compound	symmetry	case	theory	remark	result
cubic niobium carbide Nb4C3	Pm-3m	-	RPBE//rev-vdW-DF2	not checked against measurements; has imaginary modes	heat of formation -0.42 eV/atom
breaking of the Si–C bond in Si(OH)2F-CH2SiH3 (model cluster for SiC or SiCO) by aqueous HF	-	3 extra explicit H2O, [etchant] = 1 M, associative alternative to the lowest pathway found	PBE0-D3(BJ)/SMD//B3LYP-D4	this method missed its lab check	free energy of activation ΔG_act (25 °C, max. rise from reactants or any prior minimum) 155.2 kJ mol⁻¹